With LDA, we obtain for InGaPSb (Pmm2) a formation energy per atom of -0.2 eV/atom.

Calculations on V10Pb3Si3 (P-62m) with AM05 (remark: doubtful: it includes the strain energy of another functional's geometry) yield a formation energy per atom of 0.0 eV/atom.

With r2SCAN, we obtain for InSbSeTe2 (Imm2) (remark: doubtful: it includes the strain energy of another functional's geometry) a formation energy per atom of -0.1 eV/atom.

Calculations on LaYTi2Se6 (Fm-3m) with revPBE yield a formation energy per atom of -1.2 eV/atom.

With MACE-MPA-0 (machine-learned potential), we obtain for Lu2PtCoC2 (Pmmm) a formation energy per atom of -0.5 eV/atom.

With PBE, we obtain for SnSiC2 (Pmm2) (remark: doubtful: it includes the strain energy of another functional's geometry) a formation energy per atom of 0.8 eV/atom.

In the lab, Ni3Al (Pm-3m) shows a formation enthalpy of -36.6 kcal/mol, or -0.397 eV/atom (L1_2). With PBEsol, we obtain for gamma′-Ni3Al (Pm-3m) a formation energy per atom of -0.4 eV/atom.

With r2SCAN, we obtain for HfSiC2 (P3m1) (remark: doubtful: it includes the strain energy of another functional's geometry) a formation energy per atom of -0.2 eV/atom.

Calculations on In3ScO6 (R-3) (ordering with R-3 symmetry, 12% of pairs unlike) with PBE yield a formation energy per atom of -2.0 eV/atom.

Calculations on SbVS4 (P-6m2) with PBE+D3(BJ) yield a formation energy per atom of -0.4 eV/atom.

Calculations on Sc3InN4 (C2/m) (ordering with C2/m symmetry, 46% of pairs unlike) with PET-MAD-S 1.6+D3(BJ) (machine-learned potential) yield a formation energy per atom of -1.7 eV/atom.

Calculations on TiNb2N3 (I4/mmm) with WC (remark: doubtful: it includes the strain energy of another functional's geometry) yield a formation energy per atom of -1.4 eV/atom.

Calculations on GaTaCl8 (P2) with PET-OMat-S+D3(BJ) (machine-learned potential) yield a formation energy per atom of -1.5 eV/atom.

Calculations on YSc2N3 (C2/m) with PBE (remark: doubtful: it includes the strain energy of another functional's geometry) yield a formation energy per atom of -1.8 eV/atom.

Calculations on Pb4Nb2O9 (P-3m1) with SCAN (remark: doubtful: it includes the strain energy of another functional's geometry) yield a formation energy per atom of -1.9 eV/atom.

With rev-vdW-DF2, we obtain for GeSc4Te7 (P-3m1) a formation energy per atom of -1.0 eV/atom.